Computed values

cyclo[CCH(O)CHCHCH]_ads → cyclo[CCCH(O)CHCH]_ads + H_ads at the ruthenium (10-15) surface | harmonic transition-state theory on optB88-vdW//rev-vdW-DF2 (remark: the same calculation in rev-vdW-DF2 missed its lab check on barriers) | base-10 logarithm of the forward reaction rate constant in s⁻¹ at 200 °C 8.1 | base-10 logarithm of the forward reaction rate constant in s⁻¹ at 300 °C 9.1 | base-10 logarithm of the forward reaction rate constant in s⁻¹ at 400 °C 9.7 | log10 of the reverse rate constant in s⁻¹ at 300 °C, per site at unit coverages 6.9
breakdown of CHCHO already adsorbed on molybdenum (111) into HCO* and CH* | harmonic transition-state theory on optB88-vdW//rev-vdW-DF2 (remark: the same calculation in rev-vdW-DF2 missed its lab check on barriers) | base-10 logarithm of the forward reaction rate constant in s⁻¹ at 200 °C 4.5 | base-10 logarithm of the forward reaction rate constant in s⁻¹ at 300 °C 5.9 | base-10 logarithm of the forward reaction rate constant in s⁻¹ at 400 °C 6.9 | log10 of the reverse rate constant in s⁻¹ at 300 °C, per site at unit coverages 9.0
reaction Rh(cod)(Cp)* + H* → Rh(cod)* + CpH* on Rh(111), cod: 1,5-cyclooctadiene | harmonic transition-state theory on r2SCAN+rVV10//rev-vdW-DF2 (remark: the same calculation in rev-vdW-DF2 missed its lab check on barriers; the path may rise further; only an estimate, as no saddle converged; the slab's lower magnetic state isn't used) | log10 of the site-normalized forward rate constant in s⁻¹ at unit coverages, 200 °C 1.6 | log10 of the site-normalized forward rate constant in s⁻¹ at unit coverages, 300 °C 3.6 | log10 of the site-normalized forward rate constant in s⁻¹ at unit coverages, 400 °C 4.9 | log10 of the reverse rate constant in s⁻¹ at 300 °C, per site at unit coverages -8.4
the reaction HF* + O* → OH* + F* on Ir(111) | harmonic transition-state theory on rev-vdW-DF2 (remark: this method missed its lab check on barriers) | log10 of the site-normalized forward rate constant in s⁻¹ at unit coverages, 200 °C 9.1 | log10 of the site-normalized forward rate constant in s⁻¹ at unit coverages, 300 °C 9.5 | log10 of the site-normalized forward rate constant in s⁻¹ at unit coverages, 400 °C 9.8